First-principles data

We ran r2SCAN on the (100) surface of Y5Pd2In4 in Pbam (ending in Y over In) and found that its surface energy is 1.20 J/m².

We ran r2SCAN with HSE06 band edges on a Cu vacancy in Cu3PSe4 in I-42m (site at 0 0 0, multiplicity 2, Wyckoff letter a) and found that its transition level above valence band (0/-1) is 0.03 eV and its transition level below conduction band (0/-1) is 0.92 eV.